FrSnBr$_3$ (No. 221) / rev-vdW-DF2 (remark: doubtful: it includes the strain energy of another functional's geometry) / formation energy from the elements -1.44 eV per atom